Calculated properties

Formula  Space group  Case  Functional  Surface energy [J/m²]
AgZn2BO4  I-42m, No. 121  (103) facet  r2SCAN+rVV10  1.22
Ca20Ge9Si3O44  P1, No. 1  (011) facet  r2SCAN  0.87